With HSE06+rVV10 on r2SCAN+rVV10 geometries, we obtain for one Re atom on a free-standing pristine SnS2 monolayer with the octahedral 1T structure (remark: the same calculation in r2SCAN+rVV10 missed its lab check; may not be converged; a second code binds it more weakly) an E_bind at the most favourable binding site, free-atom reference, positive when bound of 7.01 eV and a transition-state energy for penetration relative to the free atom of -2.95 eV.